Computed values

We ran HSE06 on the Mn_Hf defect in monoclinic hafnium oxide in P2_1/c, no. 14 (spin-5/2 center with charge +2 and roughly C1 symmetry) and found that its net unpaired spin on all hafnium atoms combined is -0.04 electrons, its net unpaired spin on all manganese atoms combined is 2.96 electrons and its net unpaired spin on all oxygen atoms combined is 2.08 electrons.